Calculated properties

In2SiTe in I-42d
functional: r²SCAN+rVV10 and r²SCAN
mean longitudinal polar phonon: 20 meV

Ba3PtSe2 in Immm, #71
functional: r²SCAN+rVV10 and r²SCAN
mean longitudinal polar phonon: 18 meV